Computed values

When PdCu2 (I4/mmm) is calculated with CHGNet 0.3.0 (machine-learned potential), the volume is 13.1 A^3/atom.
When TaGeSi (I4mm) is calculated with DFT-LDA, the volume is 14.8 A^3/atom.
When KAl2NbO6 (C2/m) is calculated with vdW-DF3-opt1, the volume is 11.7 A^3/atom.
When Cd3TiRh4 (P4/mmm) is calculated with DFT (r2SCAN), the volume is 15.8 A^3/atom.
We ran DFT (r2SCAN) on Sr2Rh (Fm-3m) and found that its volume is 32.4 A^3/atom.
When SrHg2O3 (Immm) is calculated with DFT (PBEsol), the volume is 15.6 A^3/atom.
When MgYAu2Cd2 (P-3m1) (+0.5% biaxial strain in the (0001) plane) is calculated with MS-PBEl, the volume is 21.3 A^3/atom.
We ran DFT (r2SCAN) on CoPdNi4 (P3m1) (+2.4% uniaxial strain along [11-20]) and found that its volume is 11.5 A^3/atom.